## Al4Sb3As (P-43m, cubic), F_Sb, alloy with an ordered atomic arrangement
HSE06 results
r_min(F–Al), charge state q = +2: 1.88 Å
off-centre displacement of the F atom at charge +2: 1.17 Å
r_min(F–Al), charge state q = 0: 1.88 Å
off-centre displacement of the F atom at charge 0: 1.40 Å
r_min(F–Al), charge state q = -2: 1.79 Å
off-centre displacement of the F atom at charge -2: 1.35 Å

## GaAlSb2 (P-4m2, tetragonal), F_Sb, alloy with an ordered atomic arrangement
HSE06 results
remark: this charge state isn't settled
r_min(F–Al), charge state q = 0: 1.88 Å
off-centre displacement of the F atom at charge 0: 1.43 Å
r_min(F–Al), charge state q = -2: 1.78 Å
off-centre displacement of the F atom at charge -2: 1.39 Å